Simulation summary

transition-state theory on optB88-vdW//r²SCAN+rVV10 (no better than guessing on published processes) gives the initial uptake of tricarbonyl(trimethylenemethane)ruthenium after the inhibitor aniline (100 Pa; a layer with a one-molecule gap in each cell wherever it stays) on clean Ru(0001) vs. hydroxylated m-ZrO2(-111) with 4.5 bridging OH/nm² (p_precursor = 10 Pa) (remark: r2SCAN+rVV10 missed its lab check on sticking probabilities; first steps on ideal surfaces, not a film's selectivity; the limits are for a further step that takes 1 s or no time; this approach missed its lab check on selectivity; uptake on Ru(0001) may be too high) a lower bound on the uptake rate on Ru(0001) relative to that on ZrO2 at 150 °C, as log10 of 0.0 and an upper limit of log10(R_Ru(0001)/R_ZrO2) for uptake at 150 °C of 12.8.